formula & symmetry & system & expt. & theory & remark & result \\
\hline
BaZnS2 & R-3m & - & - & GGA-PBEsol & - & ΔH$_{f}$ -1.24 eV/atom \\
Ag$_{4}$C$_{2}$OS$_{5}$ & P1, #1 & - & - & LDA & - & computed electronic band gap 0.56 eV \\
BaNi$_{2}$O$_{7}$Sn$_{2}$ & I4/mmm, #139 & - & - & rigid-ion Morse (force field) & not the ground state & bulk elastic modulus 159 GPa \\
N$_{6}$TaTi$_{2}$Zr$_{3}$ & P-3m1, #164 & - & - & r²SCAN & - & volume per atom 11.0 Å3/atom \\
BaMgNa$_{2}$O$_{8}$V$_{2}$ & P-3, #147 & - & - & PET-OMAD-S (machine-learned potential) & - & stiffness matrix element C44 32.86 GPa; ν$_{VRH}$ 0.298; speed of sound (longitudinal, polycrystalline) 5.465 km/s; transverse acoustic velocity v$_{T}$ in polycrystalline form 2.934 km/s; Debye temperature from elastic constants 411.9 K \\
Al$_{8}$As$_{3}$N$_{5}$ & I-4m2, #119 & - & - & r²SCAN+rVV10 & doubtful: it includes the strain energy of another functional's geometry & ΔH$_{f}$ -0.87 eV/atom \\
LaS$_{2}$Y & R-3m, #166 & - & - & SevenNet-l3i5 (machine-learned potential) & - & ΔH$_{f}$ -2.10 eV/atom \\
MgRuSc$_{2}$ & P4/mmm, #123 & - & - & r²SCAN & - & density ρ 4.429 g/cc; mean nearest-neighbour distance 2.877 angstrom; a 3.252 angstrom; length of lattice vector c 7.633 angstrom; mean bond length between the Ru site and its 12 nearest neighbours 2.919 angstrom \\
HgSe$_{4}$Zn$_{3}$ & Cm, #8 & - & - & Stillinger-Weber (force field) & - & bulk elastic modulus 67 GPa \\
Al$_{5}$Co$_{4}$Nb & P4/mmm, #123 & - & - & BEEF-vdW & - & frequency of the lowest Γ-point optical mode (negative values denote imaginary frequencies) 95.33 cm⁻¹ \\
Cd$_{3}$S$_{5}$SeZn$_{3}$ & P3m1, #156 & - & - & HSE & - & computed electronic band gap 2.28 eV \\
SeTeZn$_{2}$ & Cm, #8 & - & - & r²SCAN & - & volume per atom 30.0 Å3/atom \\
rutile-type O$_{2}$Ru & - & uniaxially strained by +1% along [100] & unstrained O2Ru (P42/mnm): density = 7 g/cm³; unstrained O2Ru (tetragonal, TiO2 type, P42/mnm): a = 4.519, c = 3.116 Å & r²SCAN & - & length of lattice vector c 3.104 angstrom; density ρ 7.079 g/cc; mean nearest-neighbour distance 1.936 angstrom; shortest Ru–neighbor distance in the first coordination shell 1.936 angstrom; maximum distance from Ru to its first-shell neighbors 1.984 angstrom; average lateral strain -0.437 % \\
AlAsBiIn & Pmm2, #25 & - & - & r²SCAN & - & density ρ 5.880 g/cc; mean nearest-neighbour distance 2.618 angstrom; a 4.348 angstrom; length of lattice vector b 4.420 angstrom; length of lattice vector c 6.254 angstrom; mean bond length between the As site and its 4 nearest neighbours 2.608 angstrom \\
Ca$_{2}$MgN$_{2}$ & C2/m, #12 & (001) plane strained biaxially by +1% & - & r²SCAN+D3(BJ)-ATM & - & E$_{strain}$ 1.705 meV atom⁻¹; average in-plane stress (tensile positive) 1.577 GPa \\
HfSn2O6 & Cm & - & - & MACE-MPA-0 (machine-learned potential) & - & ΔH$_{f}$ -2.38 eV/atom \\
AgORb$_{5}$STe & P4mm, #99 & - & - & r²SCAN & doubtful & directionally averaged hole effective mass (harmonic mean) 2.797 mₑ \\
MoPd$_{4}$ & I4/m, #87 & - & - & r²SCAN-L & - & N(E) within ~0.2 eV of E$_{F}$ 0.848 states/eV per atom \\
As$_{2}$CuMg$_{2}$O$_{8}$ & P-1, #2 & - & - & mTASK & - & maximum local spin moment 0.698 μ_B \\
Mo$_{3}$PtRh$_{2}$ & P-6m2, #187 & constrained to the Mo$_{3}$Rh$_{2}$Ni lattice & - & r²SCAN & without LO-TO splitting & top zone-centre optical mode 237 cm⁻¹ \\
Ba3Ca & P4/mmm & - & - & r²SCAN-L & doubtful & average Fermi velocity 1.836 10⁵ m/s \\
HfI$_{8}$Zr$_{3}$ & R3m, #160 & - & - & rVV10 & - & frequency of the lowest Γ-point optical mode (negative values denote imaginary frequencies) 62.72 cm⁻¹ \\
CaMgSi & P6$_{3}$mc, #186 & - & - & PET-OMAD-S (machine-learned potential) & - & frequency of the lowest Γ-point optical mode (negative values denote imaginary frequencies) 148.8 cm⁻¹ \\
α-cristobalite O$_{2}$Si & - & (100) plane strained biaxially by +2%, remaining dimensions unchanged & - & non-SCC DFTB (tight binding) & - & E$_{strain}$ 1.613 meV atom⁻¹; average in-plane stress (tensile positive) 0.946 GPa \\
Hf$_{3}$Ru & Immm, #71 & - & - & SevenNet-l3i5 (machine-learned potential) & - & frequency of the lowest Γ-point optical mode (negative values denote imaginary frequencies) 45.89 cm⁻¹ \\
BeCdTe$_{4}$Zn$_{2}$ & P-42m, #111 & - & - & r²SCAN & - & ΔH$_{f}$ -0.51 eV/atom \\
Ba$_{2}$PtZn & Amm2, #38 & - & - & r²SCAN & - & electrical resistivity at 300 K 57.6 μΩ cm \\
CHf$_{2}$Te & R-3m, #166 & - & - & r²SCAN & - & electrical resistivity at 300 K 37.1 μΩ cm \\
SrCu2Si & P63/mmc & - & - & PET-MAD-S 1.6 (machine-learned potential) & without LO-TO splitting & top zone-centre optical mode 337 cm⁻¹ \\
HfSc$_{2}$Te$_{4}$ & Cmmm, #65 & - & - & SevenNet-0 (machine-learned potential) & - & frequency of the lowest Γ-point optical mode (negative values denote imaginary frequencies) -35.75 cm⁻¹ \\
HgPb$_{2}$S$_{5}$Sn$_{2}$ & Cm, #8 & (010) plane strained biaxially by +1.5%, remaining dimensions unchanged & - & GGA-PBEsol & without LO-TO splitting & top zone-centre optical mode 306 cm⁻¹ \\
AsO$_{5}$Ta & P4/nmm, #129 & constrained to the TaPO$_{5}$ lattice & - & HISS+SOC & - & computed electronic band gap 6.69 eV \\